With r2SCAN molecular dynamics, we obtain for the recoil ejection of F from the surface of (110) face of silicon with every top atom singly terminated by hydrogen and a subsequent HF loading of 0.8 nm⁻² (PKA: outermost F with 1 F–Si bond to the surface, E_PKA = 7.243 eV, direction: outward normal, cell: 1.25 nm², temperature: 0 K, one trajectory) a force pulling the F back (at 6.53 fs) of 3.84 eV/Å, a force pulling the F back (at 14.21 fs) of 3.16 eV/Å, a force pulling the F back (at 23.13 fs) of 2.23 eV/Å, a force pulling the F back (at 33.63 fs) of 1.21 eV/Å, a force pulling the F back (at 45.63 fs) of 0.75 eV/Å and a force pulling the F back (at 60.63 fs) of 0.42 eV/Å.
Calculations on the recoil ejection of F from the surface of surface formed when 7.8 F atoms per nm² are added to clean Ge(100) with p(2×2) dimer buckling (PKA: outermost F with 1 F–Ge bond to the surface, E_PKA = 5.425 eV, direction: outward normal, cell: 1.28 nm², temperature: 0 K, one trajectory) with r2SCAN molecular dynamics yield a force pulling the F back (at 7.7 fs) of 3.80 eV/Å, a force pulling the F back (at 17.56 fs) of 2.66 eV/Å, a force pulling the F back (at 31.03 fs) of 1.14 eV/Å, a force pulling the F back (at 45.42 fs) of 0.58 eV/Å and a force pulling the F back (at 64.99 fs) of 0.28 eV/Å.